DFT results

[DFT-r2SCAN] Zn₅Al (space group Amm2) (remark: metallic, and in good metals electrons carry most of the heat): Pugh ratio (K/G) = 4.24, compressional wave velocity = 3.87 km s⁻¹, shear sound velocity = 1.64 km s⁻¹, average sound velocity = 1.85 km s⁻¹, Debye temperature (Θ_D) = 224 K, theoretical minimum κ_L = 0.66 W/(m K)
[DFT-r2SCAN] Zr₂Pt₂SnGe (space group Pm): Pugh ratio (K/G) = 2.21, compressional wave velocity = 4.85 km s⁻¹, shear sound velocity = 2.58 km s⁻¹, average sound velocity = 2.88 km s⁻¹, Debye temperature (Θ_D) = 313 K, theoretical minimum κ_L = 0.74 W/(m K)